Calculated properties

* Al3CoTaTi (Amm2, orthorhombic), (0 1 0) facet, 3.7 Å film: DFT-r2SCAN mean NN distance 2.464 angstrom, film thickness measured between the outermost atomic centers 3.248 angstrom, shortest nearest-neighbor distance 2.368 angstrom
* SnGe2N4 (P2_1/m, monoclinic), (0 1 0) facet, 8.0 Å film: DFT-r2SCAN mean NN distance 1.836 angstrom, film thickness measured between the outermost atomic centers 6.997 angstrom, shortest nearest-neighbor distance 1.724 angstrom
* Ni4CoSi10 (C2/m, monoclinic), (0 0 1) facet, 8.1 Å film: DFT-PBE mean NN distance 2.316 angstrom, film thickness measured between the outermost atomic centers 7.176 angstrom, shortest nearest-neighbor distance 2.290 angstrom
* TaVC2, (11-20) surface slab, about 9 Å thick ({110} on the underlying cubic axes), with Mo for the outermost V: DFT-PBE mean NN distance 2.110 angstrom, out-of-plane distance between the outermost atoms 7.854 angstrom, nearest-neighbour separation between a substitutional atom and the host film 2.017 angstrom